compound; case; theory; remark; result
2H-WS2 (P63/mmc) with a substitutional Cl_S density of 7.7×10²⁰ cm⁻³ (2.08% of the S sublattice); neutral dopants periodically arranged in the layered bulk, cell fixed to the undoped r2SCAN+rVV10 one, spin-orbit interaction omitted; TASK on r2SCAN+rVV10 geometries; "not checked against measurements; its carriers are neither clearly free nor bound"; "calculated mean height above the valence band edge of the majority-spin impurity band in the forbidden gap 1.35 eV; calculated E_bottom(in-gap impurity band, majority spin) − EV 1.09 eV; calculated E_top − E_VBM of the majority-spin in-gap impurity band 1.46 eV; occupied fraction of the impurity-derived majority-spin gap states 43 %; percentage chlorine character of the dopant-induced in-gap band in the majority spin channel 8 %; proportion of the impurity-induced majority-spin gap states on the chlorine atom's nearest neighbours 55 %"
a-In–Ga–Zn–O with cation ratio In:Ga:Zn = 1:1:4; "Zn atom (with a share of the trapped electrons; neighbours O at 1.92, 1.98 and 2.05 Å; nearest metal In at 2.58 Å; 2.47 Å from the defect) at interstitial H (charge -1; as a hydroxyl; nearest metals Zn at 2.4 Å, Zn at 2.5 Å, Ga at 2.5 Å, Ga at 2.8 Å and In at 3.2 Å)"; r²SCAN; "not checked against measurements; a learned potential made the glass; it may ionize in a larger cell; metals trap two of the electrons, and in HSE06 such forms are almost never as stable as charge +1; includes a lasting rearrangement of the glass; without the cell's charged background, about 0.2 eV higher per unit of positive charge; with the core hole its sign may differ"; "initial-state Zn 1s core-level binding energy shift relative to the Zn average in the defect-free film 0.51 eV; initial-state contribution to the Zn 1s binding energy shift, referenced to the same atom with no defect present 0.34 eV"